First-principles data

Task: estimate the PBEsol, fully quasi-harmonic result for rock-salt holmium arsenide.
Answer: PBEsol orientation-averaged coefficient of linear thermal expansion α at 300 K in the full quasiharmonic approximation 10.2 ppm/K

Q: What does DFT (PBEsol) give for Dy2Tl5In (I4/mmm)?
A: The PBEsol orientation-averaged coefficient of linear thermal expansion α at 300 K in the full quasiharmonic approximation is 23.3 ppm/K, the fraction of the positive thermal expansion canceled by negative-Grüneisen modes at 300 K (PBEsol) is 0.0 % and the mismatch of mean α_L(300 K) with 21 × 10⁻⁶ K⁻¹ (DFT-PBEsol) is 0.9 ppm/K.

Q: What does DFT (PBEsol) give for YBe2 (Fd-3m)?
A: The PBEsol orientation-averaged coefficient of linear thermal expansion α at 300 K in the full quasiharmonic approximation is 18.7 ppm/K and the fraction of the positive thermal expansion canceled by negative-Grüneisen modes at 300 K (PBEsol) is 0.0 %.

Q: What does DFT (PBEsol) give for Sc2AlB6 (P6/mmm)?
A: The PBEsol orientation-averaged coefficient of linear thermal expansion α at 300 K in the full quasiharmonic approximation is 7.0 ppm/K, the fraction of the positive thermal expansion canceled by negative-Grüneisen modes at 300 K (PBEsol) is 0.0 % and the mean linear CTE mismatch vs 8 × 10⁻⁶/K (300–1000 K, PBEsol) is 1.1 ppm/K.

Task: estimate the DFT (PBEsol) result for BaAu4Cd2 (I4/mmm).
Answer: PBEsol orientation-averaged coefficient of linear thermal expansion α at 300 K in the full quasiharmonic approximation 26.6 ppm/K, fraction of the positive thermal expansion canceled by negative-Grüneisen modes at 300 K (PBEsol) 0.0 % and mismatch of mean α_L(300 K) with 21 × 10⁻⁶ K⁻¹ (DFT-PBEsol) 0.3 ppm/K

Task: estimate the DFT (PBEsol) result for ErMg (Pm-3m).
Answer: PBEsol orientation-averaged coefficient of linear thermal expansion α at 300 K in the full quasiharmonic approximation 15.5 ppm/K, proportion of the positive thermal expansion contribution cancelled by negative-Grüneisen phonons at 300 K in PBEsol 0.0 % and PBEsol adiabatic pressure derivative of temperature (∂T/∂p)_S at 300 K 8.3 K/GPa

Task: estimate the PBEsol, fully quasi-harmonic result for NdOs2B2 (Fddd).
Answer: PBEsol orientation-averaged coefficient of linear thermal expansion α at 300 K in the full quasiharmonic approximation 4.4 ppm/K

Q: What does DFT (PBEsol) give for MgVFe4Si2 (P4/mmm)?
A: The PBEsol orientation-averaged coefficient of linear thermal expansion α at 300 K in the full quasiharmonic approximation is 8.9 ppm/K and the fraction of the positive thermal expansion canceled by negative-Grüneisen modes at 300 K (PBEsol) is 0.0 %.